Task: estimate the HSE06 on r²SCAN geometries result for an In atom (with a share of the trapped electrons; neighbours O at 2.18, 2.19, 2.21, 2.24 and 2.40 Å; nearest metal In at 2.81 Å; 5.38 Å from the defect) at interstitial H (charge -1; as a hydroxyl; nearest metals Zn at 2.2 Å, Zn at 2.3 Å, Ga at 2.4 Å, In at 2.7 Å and In at 3.0 Å) in InGaZnO₄ in the amorphous state (remark: such values missed their lab check, which had only other elements; a learned potential made the glass; it may ionize in a larger cell; metals trap two of the electrons, and in HSE06 such forms are almost never as stable as charge +1; includes a lasting rearrangement of the glass).
Answer: ¹¹⁵In NQCC (C_Q) 230 MHz and asymmetry parameter of the nuclear quadrupole interaction 0.72